{"compound": "tetragonal La1 Pd2 Sc2", "space_group": "I4/mmm", "method": "DFT-r2SCAN", "imaginary part of the interband dielectric function at 0.5 eV": 61, "imaginary part of the interband dielectric function at 0.75 eV": 51, "imaginary part of the interband dielectric function at 1 eV": 33, "imaginary part of the interband dielectric function at 1.25 eV": 33, "imaginary part of the interband dielectric function at 1.5 eV": 20, "imaginary part of the interband dielectric function at 2 eV": 14}
{"compound": "BaZnTeO5", "space_group": "C2/c", "method": "DFT-r2SCAN", "electric field gradient Vzz at Ba [×10²¹ V/m²]": 21.8, "EFG asymmetry (Ba)": 0.20, "magnitude of CQ(Ba) [MHz]": 124, "highest Ba NQR frequency [MHz]": 62.6, "electric field gradient Vzz at Zn [×10²¹ V/m²]": 2.05, "EFG asymmetry (Zn)": 0.74}
{"compound": "Cd2OS", "space_group": "Cm", "method": "DFT-r2SCAN", "shear modulus of elasticity [GPa]": 15.8, "elastic modulus [GPa]": 43.9, "Poisson ratio": 0.39, "density [g/cm3]": 5.64, "K [GPa]": 64.9, "universal elastic anisotropy (AU)": 2.3}
{"compound": "orthorhombic Co1 Fe2 Ni3", "space_group": "Cmmm", "method": "DFT-r2SCAN", "logarithmic volume derivative of the magnetic moment": 0.41, "K [GPa]": 205}
{"compound": "Rb2BaP4O12", "space_group": "I-4", "method": "DFT-r2SCAN", "elastic stiffness constant C16 [GPa]": -2.8}
{"compound": "cubic Pd3 Sb4 Zr3", "space_group": "I-43d", "method": "DFT-r2SCAN", "energy offset between the first and second valence bands [eV]": 0.00}
{"compound": "tetragonal Nb1 Ni12 Sn3", "space_group": "P4/mmm", "method": "DFT-r2SCAN", "color coordinate L*": 82, "CIE a*": 3, "CIE 1976 b* coordinate": 5, "colour coordinate C* (CIELAB)": 6}
{"compound": "La3YSe6", "space_group": "R-3", "method": "r²SCAN+rVV10", "atomic volume [Å³/atom]": 32.4}
{"compound": "rhombohedral H2 Po1 Zr1", "space_group": "R3m", "method": "DFT-r2SCAN", "formation enthalpy [eV per atom]": -0.52}
{"compound": "Sr3Zn2Sb4", "space_group": "C2/m", "method": "r²SCAN+rVV10", "unscreened plasma frequency [eV]": 1.32, "RMS Fermi velocity [×10⁵ m/s]": 4.18, "bulk resistivity × electron mean free path [×10⁻¹⁶ Ω m²]": 126, "plasma frequency along the direction where it is lowest [eV]": 0.41, "highest plasma frequency ωp in any direction [eV]": 1.70, "ρλ product along the best axis [×10⁻¹⁶ Ω m²]": 79.1}
{"compound": "orthorhombic Pd4 Pt3 Zr1", "space_group": "Immm", "method": "DFT-r2SCAN", "ρλ along the worst axis [×10⁻¹⁶ Ω m²]": 19.7}
{"compound": "VNi5In", "space_group": "P4/mmm", "method": "DFT-r2SCAN", "atomic volume [Å³/atom]": 12.9}